DFT results

We ran r2SCAN meta-GGA on SnSi4C5 (space group R3m) and found that its formation energy is -0.02 eV per atom.